Simulation summary

According to DD-PBE0 on HSE06 geometries, the silicon-oxygen pair (Si$_{C}$–O$_{C}$) in 4H-carborundum (P6$_{3}$mc) (4H polytype, charge +1, spin 1/2, on the hexagonal site of C and the quasi-cubic site of C, about Cs symmetry, nucleus: Si with 4 C at 1.88 to 1.89 Å, 2.94 Å from the atom with the most spin) (remark: this charge is never the stable one; the isotropic part lacks core polarization) has a ²⁹Si a$_{iso}$ of -26.7 MHz and an A$_{dip}$(²⁹Si) (A∥ = A$_{iso}$ + 2A_dip) of -2.25 MHz.
According to PBEsol on HSE06 geometries, the chromium-zinc pair (Cr$_{i}$–Zn$_{Si}$) in diamond cubic elemental silicon (Fd$\bar{3}$m) (charge 0, spin 2, about Cs symmetry, nucleus: Si with 4 Si at 2.33 to 2.41 Å and 1 Cr at 2.55 Å, 2.55 Å from the atom with the most spin) (remark: the isotropic part lacks core polarization) has a ²⁹Si a$_{iso}$ of 6.50 MHz and an A$_{dip}$(²⁹Si) (A∥ = A$_{iso}$ + 2A_dip) of 0.94 MHz.